Calculated properties

Task: estimate the GGA-PBEsol result for the F-doped Σ3 (112)[1-10] symmetric tilt grain boundary of fcc Cu (segregant areal density 1.6 nm^-2) (remark: the same calculation in r2SCAN missed its lab check).
Answer: segregation energy from its most stable site in bulk Cu (negative if bound) (most stable site) -0.41 eV

Task: estimate the RPBE result for Mn diffusion along the coincidence interface of Cu(111) with bcc Ta(110) (domain matching at 14:10 surface unit cells, 10.2° twist, Ta carrying strains of 3.1% and -2.7%) (remark: the same calculation in r2SCAN missed its lab check; an idealized interface).
Answer: segregation energy from its most stable site in bulk Cu (negative if bound) -0.11 eV